pristine Ir(111), ordered monolayer of the carboxylic acid C7HF5O2 (R-COOH → RCOO* + ½ H2, R = pentafluorophenyl), areal density 3.14 nm⁻², 2-molecule supercell
functional: r²SCAN+rVV10 on rev-vdW-DF2 geometries
remark: this kind of calculation missed its lab check; such changes were mostly too negative
ΔWF upon coating: -0.38 eV

pristine Pt(111), ordered monolayer of the phosphonic acid C4H11O3P (R-PO(OH)2 → RPO3H* + ½ H2, R = butyl), areal density 3.75 nm⁻², 1-molecule supercell
functional: BEEF-vdW on rev-vdW-DF2 geometries
remark: this kind of calculation missed its lab check; such changes were mostly too negative
ΔWF upon coating: -1.62 eV

clean RuAl(110), ordered monolayer of the carboxylic acid C3H6O2 (R-COOH → RCOO* + ½ H2, R = ethyl), areal density 3.19 nm⁻², 2-molecule supercell
functional: rev-vdW-DF2
remark: this kind of calculation missed its lab check; r2SCAN+rVV10's magnetism here may be an artefact; such changes were mostly too negative
ΔWF upon coating: -1.06 eV

pristine Al(111), ordered monolayer of the thiol C6H5F9S (R-SH → RS* + ½ H2, R = 1H,1H,2H,2H-perfluorohexyl), areal density 2.42 nm⁻², 1-molecule supercell
functional: rev-vdW-DF2
remark: this kind of calculation missed its lab check; such changes were mostly too negative; a thicker slab binds a little more weakly
ΔWF upon coating: -0.57 eV

adsorbate-free monoclinic HfO2(001) surface, ordered monolayer of the phosphonic acid C7H9O3P (R-PO(OH)2 → RPO3H* + H*, R = benzyl, H* on a surface anion), areal density 3.79 nm⁻², 2-molecule supercell
functional: r²SCAN+rVV10 on rev-vdW-DF2 geometries
remark: this kind of calculation missed its lab check; such changes were mostly too negative; the surface may rebuild to a lower form; includes a rearrangement of the surface
coating-induced vacuum level shift without band bending: -1.50 eV

bare RuO2(110), ordered monolayer of the thiol C12H26S (R-SH → RS* + H*, R = dodecyl, H* on a surface anion), 3.4 molecules per nm², 2 per cell
functional: BEEF-vdW on rev-vdW-DF2 geometries
remark: this kind of calculation missed its lab check; r2SCAN+rVV10's magnetism here may be an artefact; such changes were mostly too negative; without spin, though the layer may be magnetic
ΔWF upon coating: -0.81 eV

bare hexagonal La2O3(0001), ordered monolayer of the alcohol C8H18O (R-OH → RO* + H*, R = octyl, H* on a surface anion), 4.99 molecules per nm², 2 per cell
functional: r²SCAN+rVV10 on rev-vdW-DF2 geometries
remark: this kind of calculation missed its lab check; such changes were mostly too negative; includes a rearrangement of the surface
coating-induced vacuum level shift without band bending: -0.87 eV

hydroxyl-covered (0001) plane of α-phase Al2O3 with 15.3 × 10¹⁴ bridging OH groups per cm², ordered monolayer of the silanetriol C11H27NO3Si (O-H* + R-Si(OH)3 → O-Si(OH)2R* + H2O, R = 11-aminoundecyl), areal density 5.11 nm⁻², 1-molecule supercell
functional: rev-vdW-DF2
remark: this kind of calculation missed its lab check; such changes were mostly too negative; the silanes aren't cross-linked
coating-induced vacuum level shift without band bending: 0.74 eV

pristine Au(111), ordered monolayer of the amine C10H6F17N (R-NH2 → RNH2*, R = 1H,1H,2H,2H-perfluorodecyl), areal density 2.29 nm⁻², 1-molecule supercell
functional: r²SCAN+rVV10 on rev-vdW-DF2 geometries
remark: this kind of calculation missed its lab check; such changes were mostly too negative; without the herringbone reconstruction
ΔWF upon coating: -0.94 eV

pristine Ni(111), ordered monolayer of the phosphonic acid C7H9O3P (R-PO(OH)2 → RPO3H* + ½ H2, R = benzyl), areal density 3.21 nm⁻², 1-molecule supercell
functional: optB88-vdW on rev-vdW-DF2 geometries
remark: this kind of calculation missed its lab check; such changes were mostly too negative; noisy by about 0.05 eV
ΔWF upon coating: -1.45 eV

pristine Ag(111), ordered monolayer of the carboxylic acid C12H24O2 (R-COOH → RCOO* + ½ H2, R = undecyl), areal density 3.97 nm⁻², 2-molecule supercell
functional: BEEF-vdW on rev-vdW-DF2 geometries
remark: this kind of calculation missed its lab check; such changes were mostly too negative
ΔWF upon coating: 0.12 eV

bare CoSi2(111), ending in a Si-Co-Si trilayer, ordered monolayer of the amine C8H19N (R-NH2 → RNH2*, R = octyl), areal density 4.1 nm⁻², 2-molecule supercell
functional: r²SCAN+rVV10 on rev-vdW-DF2 geometries
remark: this kind of calculation missed its lab check; such changes were mostly too negative; not every molecule is bonded to the surface
ΔWF upon coating: -2.53 eV

pristine (10-10) surface of wurtzite ZnO, ordered monolayer of the amine C4H11N (R-NH2 → RNH2*, R = butyl), areal density 4.47 nm⁻², 3-molecule supercell
functional: r²SCAN+rVV10 on rev-vdW-DF2 geometries
remark: this kind of calculation missed its lab check; such changes were mostly too negative
coating-induced vacuum level shift without band bending: -2.59 eV

bare WC(0001), ending in W, ordered monolayer of the phosphonic acid C6H7O3P (R-PO(OH)2 → RPO3H* + ½ H2, R = phenyl), areal density 4.55 nm⁻², 2-molecule supercell
functional: BEEF-vdW on rev-vdW-DF2 geometries
remark: this kind of calculation missed its lab check; such changes were mostly too negative
ΔWF upon coating: -2.83 eV

rutile SnO2, clean (110) surface, ordered monolayer of the alcohol C8H18O (R-OH → RO* + H*, R = octyl, H* on a surface anion), areal density 3.11 nm⁻², 2-molecule supercell
functional: rev-vdW-DF2
remark: this kind of calculation missed its lab check; sensitive to the slab's thickness; such changes were mostly too negative
coating-induced vacuum level shift without band bending: -1.20 eV

rutile TiO2, clean (110) surface, ordered monolayer of the phosphonic acid C11H26NO3P (R-PO(OH)2 → RPO3H* + H*, R = 11-aminoundecyl, H* on a surface anion), areal density 2.61 nm⁻², 1-molecule supercell
functional: optB88-vdW on rev-vdW-DF2 geometries
remark: this kind of calculation missed its lab check; sensitive to the slab's thickness; such changes were mostly too negative
coating-induced vacuum level shift without band bending: -1.31 eV

clean MgO(100), ordered monolayer of the phosphonic acid C8H19O3P (R-PO(OH)2 → RPO3H* + H*, R = octyl, H* on a surface anion), areal density 3.79 nm⁻², 1-molecule supercell
functional: BEEF-vdW on rev-vdW-DF2 geometries
remark: this kind of calculation missed its lab check; such changes were mostly too negative
coating-induced vacuum level shift without band bending: 1.09 eV

pristine Cu(100), ordered monolayer of the carboxylic acid C12H22O2 (R-COOH → RCOO* + ½ H2, R = undec-10-enyl), areal density 4.51 nm⁻², 2-molecule supercell
functional: r²SCAN+rVV10 on rev-vdW-DF2 geometries
remark: this kind of calculation missed its lab check; such changes were mostly too negative
ΔWF upon coating: -0.43 eV

bare monoclinic ZrO2(-111), ordered monolayer of the thiol C6HF5S (R-SH → RS* + H*, R = pentafluorophenyl, H* on a surface anion), 2.25 molecules per nm², 1 per cell
functional: r²SCAN+rVV10 on rev-vdW-DF2 geometries
remark: this kind of calculation missed its lab check; such changes were mostly too negative
coating-induced vacuum level shift without band bending: 0.27 eV

bare W(110), ordered monolayer of the alcohol C10H5F17O (R-OH → RO* + ½ H2, R = 1H,1H,2H,2H-perfluorodecyl), 3.54 molecules per nm², 1 per cell
functional: BEEF-vdW on rev-vdW-DF2 geometries
remark: this kind of calculation missed its lab check; such changes were mostly too negative
ΔWF upon coating: 0.04 eV

bare Ta(110), ordered monolayer of the carboxylic acid C13H10O2 (R-COOH → RCOO* + ½ H2, R = biphenyl-4-yl), 3.72 molecules per nm², 2 per cell
functional: rev-vdW-DF2
remark: this kind of calculation missed its lab check; such changes were mostly too negative; a carboxylate has bent over, and binds through its carbon too
ΔWF upon coating: -1.27 eV

clean GaN(10-10), ordered monolayer of the thiol C10H5F17S (R-SH → RS* + H*, R = 1H,1H,2H,2H-perfluorodecyl, H* on a surface anion), areal density 3.04 nm⁻², 1-molecule supercell
functional: BEEF-vdW on rev-vdW-DF2 geometries
remark: this kind of calculation missed its lab check; such changes were mostly too negative
coating-induced vacuum level shift without band bending: 0.27 eV

clean AlN(10-10), ordered monolayer of the carboxylic acid C5H10O2 (R-COOH → RCOO* + H*, R = butyl, H* on a surface anion), areal density 4.32 nm⁻², 2-molecule supercell
functional: r²SCAN+rVV10 on rev-vdW-DF2 geometries
remark: this kind of calculation missed its lab check; such changes were mostly too negative
coating-induced vacuum level shift without band bending: -0.80 eV

pristine Co(0001), ordered monolayer of the phosphonic acid C12H24F3O3P (R-PO(OH)2 → RPO3H* + ½ H2, R = 12,12,12-trifluorododecyl), areal density 3.17 nm⁻², 1-molecule supercell
functional: rev-vdW-DF2
remark: this kind of calculation missed its lab check; such changes were mostly too negative
ΔWF upon coating: -0.24 eV